We ran rev-vdW-DF2 on the band of the umbrella of CH3 bonded to Si (3 modes per cell) at the reacting site after the step O-H* + SiMe3(NMe2) → O-SiMe3* + HNMe2 on amorphous InGaZnO<sub>4</sub> surface with 6.9 OH groups per nm² (1.2 nm² cell) (remark: not checked against measurements; one small patch, and a learned potential made the glass; the product may have lower forms) and found that its I<sub>IR</sub> per cell (E ⊥ surface) is 23 km/mol.
When the band of the bend of OH bonded to Hf and Sn (mixed with the Sn-O stretch of OH bonded to Hf and Sn; the lower in wavenumber of 2 such; one mode per cell) at the reacting site after the step Sn-O-H* + HfCl4 → Sn-O-HfCl3* + HCl (earlier: SnCl4 binds at O-H and loses Cl as HCl, then H2O replaces the grafted group's Cl with OH, releasing HCl (three times)) on hydroxylated (101) face of α-cristobalite SiO<sub>2</sub> with 4.9 OH nm⁻² present as single silanols (1.6 nm² cell) is calculated with r2SCAN+rVV10 (remark: not checked against measurements; the product may have lower forms; less sure, as it couples to atoms that were held), the I<sub>IR</sub> per cell (E ⊥ surface) is 60 km/mol.
When the band of the bend of CH bonded to two C and Pt (the 2nd highest in wavenumber of 7 such; one mode per cell) at the reacting site after the step Pt(MeCp)Me3 → Pt(MeCp)Me2* + Me* on Ru(0001) with hcp-site O at one-quarter-monolayer coverage in a (2×2) arrangement (1.0 nm² cell) is calculated with rev-vdW-DF2 (remark: not checked against measurements; the product may have lower forms), the I<sub>IR</sub> per cell (E ⊥ surface) is 0.0 km/mol.
We ran r2SCAN+rVV10 on the band of the wag of NH2 bonded to Hf and Si (mixed with the C-C stretch of CH3 bonded to C; N-C stretch of CH2 bonded to C and N; one mode per cell) at the reacting site after the step N-H* + Hf(NEtMe)4 → N-Hf(NEtMe)3* + HNEtMe on NH<sub>2</sub>/H-terminated Si(100)-(2×1) (one of each per dimer, all NH<sub>2</sub> on the same side of the dimer row) (1.2 nm² cell) (remark: not checked against measurements; the product may have lower forms) and found that its I<sub>IR</sub> per cell (E ⊥ surface) is 46 km/mol.